DFT results

At the r2SCAN meta-GGA level, Ir$_{2}$MgMn (P4/mmm) shows a mean Bader atomic volume of magnesium of 4.8 Å³, a mean Bader atomic volume of manganese of 9.2 Å³ and a mean Bader atomic volume of iridium of 21.4 Å³. According to r2SCAN meta-GGA, Sr2Ag2In (C2/m) has a mean Bader atomic volume of strontium of 22.9 Å³, a mean Bader atomic volume of silver of 35.4 Å³ and a mean Bader atomic volume of indium of 31.3 Å³. At the r2SCAN meta-GGA level, Co$_{3}$Ga$_{4}$Hf$_{2}$ (Fmmm) shows a mean Bader atomic volume of hafnium of 14.3 Å³, a mean Bader atomic volume of cobalt of 13.0 Å³ and a mean Bader atomic volume of gallium of 15.7 Å³. At the r2SCAN meta-GGA level, AuCTi$_{2}$ (Cmcm) shows a mean Bader atomic volume of titanium of 9.6 Å³, a mean Bader atomic volume of gold of 22.7 Å³ and a mean Bader atomic volume of carbon of 13.1 Å³. According to r2SCAN meta-GGA, NSc$_{2}$Sn$_{2}$Y$_{2}$ (I4/mmm) has a mean Bader atomic volume of yttrium of 17.4 Å³, a mean Bader atomic volume of scandium of 11.4 Å³, a mean Bader atomic volume of tin of 41.6 Å³ and a mean Bader atomic volume of nitrogen of 15.1 Å³. According to r2SCAN+rVV10, C10H16O5 (P1) has a mean Bader atomic volume of carbon of 7.1 Å³, a mean Bader atomic volume of hydrogen of 6.4 Å³ and a mean Bader atomic volume of oxygen of 14.1 Å³. According to r2SCAN+rVV10, CoNbTe$_{2}$ (P3m1) has a mean Bader atomic volume of cobalt of 13.2 Å³, a mean Bader atomic volume of niobium of 14.6 Å³ and a mean Bader atomic volume of tellurium of 33.5 Å³. According to r2SCAN+rVV10, Rb6InAs3 (P21/m) has a mean Bader atomic volume of rubidium of 30.0 Å³, a mean Bader atomic volume of indium of 28.9 Å³ and a mean Bader atomic volume of arsenic of 48.5 Å³. At the r2SCAN meta-GGA level, OSn$_{3}$Ti$_{5}$ (P6$_{3}$/mcm) shows a mean Bader atomic volume of titanium of 11.7 Å³, a mean Bader atomic volume of tin of 26.8 Å³ and a mean Bader atomic volume of oxygen of 10.9 Å³. According to r2SCAN meta-GGA, CuNi$_{2}$Pd (P4/mmm) has a mean Bader atomic volume of nickel of 11.0 Å³, a mean Bader atomic volume of palladium of 15.0 Å³ and a mean Bader atomic volume of copper of 10.7 Å³. According to r2SCAN+U, BaBe$_{2}$Cl$_{8}$Mn (R$\bar{3}$) has a mean Bader atomic volume of barium of 27.8 Å³, a mean Bader atomic volume of beryllium of 1.8 Å³, a mean Bader atomic volume of manganese of 11.5 Å³ and a mean Bader atomic volume of chlorine of 28.1 Å³. At the r2SCAN meta-GGA level, Dy2Zn17 (P63/mmc) shows a mean Bader atomic volume of dysprosium of 17.5 Å³ and a mean Bader atomic volume of zinc of 15.1 Å³. According to r2SCAN+U, InO$_{9}$W$_{3}$ (P6mm) has a mean Bader atomic volume of indium of 29.4 Å³, a mean Bader atomic volume of tungsten of 8.8 Å³ and a mean Bader atomic volume of oxygen of 13.9 Å³. At the r2SCAN+rVV10 level, Li2CaGeCl6 (C2/c) shows a mean Bader atomic volume of lithium of 3.7 Å³, a mean Bader atomic volume of calcium of 13.1 Å³, a mean Bader atomic volume of germanium of 17.3 Å³ and a mean Bader atomic volume of chlorine of 34.0 Å³. At the r2SCAN+rVV10 level, AgCl$_{4}$Li (C2/c) shows a mean Bader atomic volume of lithium of 3.6 Å³, a mean Bader atomic volume of silver of 15.6 Å³ and a mean Bader atomic volume of chlorine of 28.2 Å³. At the r2SCAN+rVV10 level, AgBaSe$_{3}$Y (Cmcm) shows a mean Bader atomic volume of silver of 20.2 Å³, a mean Bader atomic volume of barium of 26.8 Å³, a mean Bader atomic volume of yttrium of 15.2 Å³ and a mean Bader atomic volume of selenium of 32.6 Å³.